- ruthenium monophosphide (No. 62): r2SCAN bulk modulus K 207 GPa
- Y<sub>2</sub>PtGe (No. 11): r2SCAN, for the best-conducting or the mean polarisation (remark: above a zero of ε1 at 0.89 eV that is too damped to count) lowest plasmon energy for the most conductive or the average polarisation 14.39 eV
- Hf<sub>9</sub>W<sub>4</sub>Fe (No. 194): r2SCAN atomic volume 19.7 Å3/atom
- K2SiN2 (Ibam): r2SCAN atomic volume 16.5 Å3/atom